{"formula": "HfTiSnS6", "sg": "#156", "case": "vanadium on the hafnium site, substitution level 1/4", "xc": "r²SCAN+D3(BJ)", "total spin magnetic moment of the cell [μ_B]": 1, "max. atomic spin moment m_s [μ_B]": 1.179}
{"formula": "chalcopyrite CuAlSe2", "sg": "I-42d", "case": "Te substituting for Al, 1 in 8", "xc": "PBEsol", "remark": "doubtful", "total spin magnetic moment of the cell [μ_B]": 0.323, "max. atomic spin moment m_s [μ_B]": 0.070}
{"formula": "Fr2HCl", "sg": "#166", "case": "neutral missing francium atom, 28 atoms/cell", "xc": "RS-DDH", "total spin magnetic moment of the cell [μ_B]": 1, "max. atomic spin moment m_s [μ_B]": 0.125}
{"formula": "2H-chromium disulfide", "sg": "#194", "case": "neutral missing sulfur atom, 24 atoms/cell", "xc": "TPSS", "remark": "doubtful", "total spin magnetic moment of the cell [μ_B]": 4, "max. atomic spin moment m_s [μ_B]": 1.570}
{"formula": "AgAlSe2O8", "sg": "#12", "case": "zinc on the aluminum site, substitution level 1/4", "xc": "r2SCAN", "remark": "doubtful", "total spin magnetic moment of the cell [μ_B]": 0.260, "max. atomic spin moment m_s [μ_B]": 0.189}
{"formula": "Ta2O5 (tantalum(V) oxide)", "sg": "#65", "case": "scandium on the tantalum site, substitution level 1/12", "xc": "PBEsol+U", "remark": "doubtful: the moment doesn't fit the electron count, so bands are partly filled on this k-mesh", "total spin magnetic moment of the cell [μ_B]": 0.813, "max. atomic spin moment m_s [μ_B]": 0.344}
{"formula": "PbZr3O7", "sg": "#11", "case": "fluorine on the oxygen site (site 6 of 7), substitution level 1/28", "xc": "PBEsol", "total spin magnetic moment of the cell [μ_B]": 1, "max. atomic spin moment m_s [μ_B]": 0.065}
{"formula": "KNbO3 (potassium metaniobate)", "sg": "#38", "case": "tin on the niobium site, substitution level 1/8", "xc": "HSE06", "remark": "doubtful", "total spin magnetic moment of the cell [μ_B]": 0.991}
{"formula": "PrTlMo2O8", "sg": "#126", "case": "tungsten on the molybdenum site, substitution level 1/4", "xc": "HSE06", "total spin magnetic moment of the cell [μ_B]": 4, "max. atomic spin moment m_s [μ_B]": 1.891}
{"formula": "BeHg2Te3", "sg": "#156", "case": "silver on the mercury site (site 2 of 4), Ag doping level: 6.25%", "xc": "r2SCAN", "remark": "doubtful: the moment doesn't fit the electron count, so bands are partly filled on this k-mesh", "total spin magnetic moment of the cell [μ_B]": 0.555, "max. atomic spin moment m_s [μ_B]": 0.059}
{"formula": "KAuH3", "sg": "#139", "case": "calcium on the potassium site, substitution level 1/8", "xc": "PBEsol+D3(BJ)", "remark": "doubtful", "total spin magnetic moment of the cell [μ_B]": 0.000, "max. atomic spin moment m_s [μ_B]": 0.000}
{"formula": "Ba4Fe3PbO12", "sg": "#229", "case": "calcium on the barium site, substitution level 1/8", "xc": "HSE06", "total spin magnetic moment of the cell [μ_B]": 24, "max. atomic spin moment m_s [μ_B]": 3.655}
{"formula": "CaCuF5", "sg": "C2/c", "case": "Na substituting for Ca, 1 in 4", "xc": "r2SCAN", "remark": "not the ground state", "total spin magnetic moment of the cell [μ_B]": 7, "max. atomic spin moment m_s [μ_B]": 1.124}
{"formula": "MnB2GeO6", "sg": "#148", "case": "tin on the boron site, substitution level 1/8", "xc": "PBEsol+U", "remark": "doubtful: the moment doesn't fit the electron count, so bands are partly filled on this k-mesh", "total spin magnetic moment of the cell [μ_B]": 20.11, "max. atomic spin moment m_s [μ_B]": 4.663}
{"formula": "BaCu2O2", "sg": "#141", "case": "lead on the copper site, substitution level 1/12", "xc": "PBEsol", "remark": "doubtful", "total spin magnetic moment of the cell [μ_B]": 0.108, "max. atomic spin moment m_s [μ_B]": 0.015}
{"formula": "tetragonal tungstic oxide", "sg": "#130", "case": "nickel on the tungsten site, Ni doping level: 12.5%", "xc": "r²SCAN+rVV10", "total spin magnetic moment of the cell [μ_B]": 2}
{"formula": "BrCl (bromine(I) chloride)", "sg": "#63", "case": "neutral interstitial hydrogen, 32 atoms/cell", "xc": "rev-vdW-DF2", "total spin magnetic moment of the cell [μ_B]": 1, "max. atomic spin moment m_s [μ_B]": 0.216}
{"formula": "CaV2O5", "sg": "#11", "case": "cadmium on the vanadium site, substitution level 1/8", "xc": "PBEsol", "remark": "doubtful: it relaxed to a cell whose proportions differ from the given one's by over 8%", "total spin magnetic moment of the cell [μ_B]": 2.484, "max. atomic spin moment m_s [μ_B]": 0.675}
{"formula": "Al3B3As4Sb2", "sg": "#156", "case": "tellurium on the arsenic site (site 2 of 4), substitution level 1/12", "xc": "TPSS", "remark": "doubtful", "total spin magnetic moment of the cell [μ_B]": 0.117, "max. atomic spin moment m_s [μ_B]": 0.018}
{"formula": "MgCd6ZnSe8", "sg": "I-4m2", "case": "Sb substituting for Se (next to 3 Cd and 1 Mg), 1 in 16", "xc": "mBEEF", "remark": "doubtful", "total spin magnetic moment of the cell [μ_B]": 1, "max. atomic spin moment m_s [μ_B]": 0.250}
{"formula": "Cs4RhO4", "sg": "#87", "case": "nitrogen on the oxygen site, substitution level 1/16", "xc": "LDA", "remark": "not the ground state", "total spin magnetic moment of the cell [μ_B]": 9, "max. atomic spin moment m_s [μ_B]": 1.505}
{"formula": "Ba2LaTaO6", "sg": "#148", "case": "lutetium on the tantalum site, substitution level 1/4", "xc": "HSE06", "remark": "doubtful", "total spin magnetic moment of the cell [μ_B]": 1.999}
{"formula": "In7P3As4", "sg": "#146", "case": "silicon on the phosphorus site, substitution level 1/6", "xc": "optPBE-vdW", "remark": "doubtful", "total spin magnetic moment of the cell [μ_B]": 0.190, "max. atomic spin moment m_s [μ_B]": 0.016}
{"formula": "Ba2CuWO6", "sg": "#139", "case": "nitrogen on the oxygen site (5-fold site), substitution level 1/24", "xc": "r²SCAN+rVV10", "total spin magnetic moment of the cell [μ_B]": 5, "max. atomic spin moment m_s [μ_B]": 0.804}
{"formula": "CaInGaF6", "sg": "P312", "case": "neutral Li interstitial, 27-atom cell", "xc": "r2SCAN", "total spin magnetic moment of the cell [μ_B]": 1, "max. atomic spin moment m_s [μ_B]": 0.127}
{"formula": "BaTaRhO6", "sg": "P312", "case": "Cl substituting for O, 5.56% Cl", "xc": "r2SCAN", "total spin magnetic moment of the cell [μ_B]": 5, "max. atomic spin moment m_s [μ_B]": 0.968}
{"formula": "monoclinic indium orthovanadate", "sg": "#12", "case": "zirconium on the indium site (site 2 of 2), substitution level 1/4", "xc": "optB88-vdW", "total spin magnetic moment of the cell [μ_B]": 1, "max. atomic spin moment m_s [μ_B]": 0.348}
{"formula": "Co3PdNi2", "sg": "P-6m2", "case": "neutral Co vacancy (next to 6 Co, 3 Ni and 3 Pd), 54-atom cell", "xc": "BEEF-vdW", "remark": "doubtful", "total spin magnetic moment of the cell [μ_B]": 58.78}
{"formula": "chalcopyrite cadmium tin diphosphide", "case": "molybdenum on the tin site, substitution level 1/8", "xc": "r2SCAN", "total spin magnetic moment of the cell [μ_B]": 2, "max. atomic spin moment m_s [μ_B]": 1.220}
{"formula": "W3Se2Te4", "sg": "P3m1", "case": "N substituting for Se (site 2 of 2), 1 in 8", "xc": "r²SCAN+rVV10", "remark": "doubtful: the moment doesn't fit the electron count, so bands are partly filled on this k-mesh", "total spin magnetic moment of the cell [μ_B]": 0.717, "max. atomic spin moment m_s [μ_B]": 0.101}
{"formula": "K3PdH5", "sg": "P4/mbm", "case": "Sr substituting for K (10-fold site), 1 in 12", "xc": "r2SCAN", "remark": "doubtful: the moment doesn't fit the electron count, so bands are partly filled on this k-mesh", "total spin magnetic moment of the cell [μ_B]": 0.591, "max. atomic spin moment m_s [μ_B]": 0.026}
{"formula": "eta-Fe5Si3", "case": "gallium on the iron site (15-fold site), substitution level 1/20", "xc": "SCAN+rVV10", "remark": "doubtful", "total spin magnetic moment of the cell [μ_B]": 32.92}